DFT-HSE06 predicts that CuIn3Se5 [C2221] has a computed E_gap of 0.90 eV. In the lab, CuIn3Se5 (phase not stated) shows a band gap of 1.21 eV (298 K).
r2SCAN, from the Fermi surface gives MgCu6Al6 [Immm] an average plasma frequency of 5.22 eV.
DFT-r2SCAN predicts that a (110) slab of Nb4CoSi [P4/mcc] (remark: on the second side of (110), next to Nb) has a r2SCAN activation energy for dissociation of adsorbed N2 of 0.75 eV and a DFT-r2SCAN energy of side-by-side N2 dissociation products of -4.27 eV.
DFT-r2SCAN gives Ca2RhCu3 [R-3m] a bulk modulus B of 90 GPa.